Task: estimate the HSE06 hybrid DFT result for a Ga vacancy near the interface of Al2O3 on As-terminated In0.5Ga0.5As(001) (8.3 Å into the In0.5Ga0.5As from interface 1, the upper As-terminated (001) face of In0.5Ga0.5As against Al2O3, at a site bonded to 4 As, Fermi level at the VBM of In0.5Ga0.5As, against α-Ga) (remark: one site in one model; the defect moves or rebonds away from this site; a hybrid's energy for a metal is a doubtful reference; not checked against measurements).
Answer: E^f (q = 0) 3.42 eV

Q: What does RPBE//rev-vdW-DF2 give for adsorbed CCHCHO on Pt(111) (remark: the same calculation in rev-vdW-DF2 missed its lab check)?
A: The energy of formation from CH4(g), H2O(g) and H2(g) is 5.01 eV.

Task: estimate the HISS result for carbon interstitial near the heterointerface of an amorphous Al2O3 film on amorphous InGa3Zn2O8 (0.8 Å into the amorphous InGa3Zn2O8 from interface 2, bonded to 1 Ga + 2 O at charge +2, bonded to 1 Ga + 1 In + 1 O at charge 0, Fermi level at the VBM of amorphous InGa3Zn2O8, against graphite) (remark: one site in one model; includes a wider rearrangement of the stack; not checked against measurements).
Answer: E^f (q = +2) -4.94 eV

Q: What does RPBE//rev-vdW-DF2 give for adsorbed atomic H on Si-terminated NiSi2(111) precovered with 15.6 × 10¹⁴ Ni atoms/cm² (1.15 nm² cell) (remark: the same calculation in rev-vdW-DF2 missed its lab check on clean surfaces)?
A: The formation energy relative to H2(g) is 0.13 eV and the E_ads − E_ads(clean surface), positive if weaker is 0.35 eV.

Task: estimate the HSE06 hybrid DFT result for an Al vacancy near the interface of Si3N4 on the polar faces of Al0.25Ga0.75N (3.2 Å into the Al0.25Ga0.75N from interface 1, the metal face, (0001), of Al0.25Ga0.75N against Si3N4, at a site bonded to 4 N, Fermi level at the VBM of Al0.25Ga0.75N, against fcc Al) (remark: one site in one model; a nearby site is lower; a lower state of another sort isn't counted; the defect moves or rebonds away from this site; a hybrid's energy for a metal is a doubtful reference; not checked against measurements).
Answer: E^f (q = -3) 14.86 eV

Task: estimate the r2SCAN+rVV10//rev-vdW-DF2 result for H adatom on the Ir(211) surface with an initial CH2CHCH2 areal density of 1.8 nm⁻² (1.09 nm² cell) (remark: the same calculation in rev-vdW-DF2 missed its lab check on clean surfaces).
Answer: formation energy relative to H2(g) -0.88 eV and E_ads − E_ads(clean surface), positive if weaker 0.04 eV

Task: estimate the r2SCAN+rVV10//rev-vdW-DF2 result for cyclo[CH2CH2CH2CH2CH] on Al/Cu-terminated (101)-oriented theta-CuAl2 (remark: the same calculation in rev-vdW-DF2 missed its lab check).
Answer: formation energy relative to CH4(g) and H2(g) 3.91 eV

Task: estimate the rev-vdW-DF2 result for Ta(cyclo[CCHCHCHCH])(CO)4 adsorbed on N-terminated ε-TaN(10-11) (remark: this method missed its lab check; an adsorbate's ring lies on the surface, and has nearly left its metal; some starts fell apart, so it may be short-lived).
Answer: E_f (vs. Ta(s), CH4(g), H2O(g), H2(g)) 8.72 eV